First-principles data

formula & space group & system & functional & remark & result \\
\hline
InBiS & C2/m & - & r²SCAN+D3(BJ) & - & electron effective mass 0.14 mₑ \\
Fe4PdPtB4 & P4/m & - & WC & doubtful: it includes the strain energy of another functional's geometry & ΔH_mix relative to Fe2PdB2 (P4/mbm) and Fe2PtB2 (P4/mbm) 1.102 meV per atom \\
ordered Sr0.5Ca0.5Se2 & P4/nbm & - & SevenNet-l3i5 (machine-learned potential) & - & G_VRH 21.01 GPa; Young's modulus (Voigt–Reuss–Hill average) 53.49 GPa; C11 65.26 GPa; C12 39.69 GPa; C13 21.08 GPa; C33 62.34 GPa \\
LiMgBN2 & I-4m2 & (100) facet, film thickness 3.8 Å & DFT-HSE06 & - & conduction band minimum below the vacuum level 1.86 eV \\